DFT results

Calculations on CuNi5 (Cmmm, #65) with r2SCAN yield a 3d-projected electron count per Ni site in the occupied bands of 8.8, an occupied Ni 3d band centre relative to E_F of -2.18 eV, a 3d-projected electron count per Cu site in the occupied bands of 9.7 and an occupied Cu 3d band centre relative to E_F of -3.11 eV.
Calculations on Sn5(BF4)F9 (P21/c) with r²SCAN+rVV10 yield a 2p-projected electron count per F site in the occupied bands of 5.6 and an occupied F 2p band center relative to the valence band maximum of -4.19 eV.
With r2SCAN, we obtain for Al15AuCu4La5 (I4mm, #107) a 5d-projected electron count per Au site in the occupied bands of 9.5, an occupied Au 5d band centre relative to E_F of -5.73 eV, a 3p-projected electron count per Al site in the occupied bands of 2.2 and an occupied Al 3p band centre relative to E_F of -2.96 eV.
Calculations on CoIr8Ni2 (C2/m, #12) with r2SCAN yield a 3d-projected electron count per Co site in the occupied bands of 7.6, an occupied Co 3d band centre relative to E_F of -2.79 eV, a 3d-projected electron count per Ni site in the occupied bands of 8.8, an occupied Ni 3d band centre relative to E_F of -2.10 eV, a 5d-projected electron count per Ir site in the occupied bands of 7.9 and an occupied Ir 5d band centre relative to E_F of -3.85 eV.
Calculations on F8Ge2V (P-1, #2) with r²SCAN+U+rVV10 yield a 2p-projected electron count per F site in the occupied bands of 5.5 and an occupied F 2p band center relative to the valence band maximum of -4.16 eV.
With r2SCAN, we obtain for AuPdPtV (P4mm, #99) a 3d-projected electron count per V site in the occupied bands of 3.8, an occupied V 3d band centre relative to E_F of -1.97 eV, a 4d-projected electron count per Pd site in the occupied bands of 9.3, an occupied Pd 4d band centre relative to E_F of -3.13 eV, a 5d-projected electron count per Pt site in the occupied bands of 9.0 and an occupied Pt 5d band centre relative to E_F of -3.64 eV.
Calculations on LaIrZn (Pnma) with r2SCAN yield a 3d-projected electron count per Zn site in the occupied bands of 10 and an occupied Zn 3d band centre relative to E_F of -7.15 eV.
Calculations on AcCs2PuS4 (P2/m, #10) with r²SCAN+rVV10 yield a 5p-projected electron count per Cs site in the occupied bands of 5.9, an occupied Cs 5p band center relative to the valence band maximum of -9.11 eV, a 6d-projected electron count per Ac site in the occupied bands of 1.7, a 5f-projected electron count per Ac site in the occupied bands of 0.5, an occupied Ac 5f band center relative to the valence band maximum of -3.22 eV and a 6d-projected electron count per Pu site in the occupied bands of 1.9.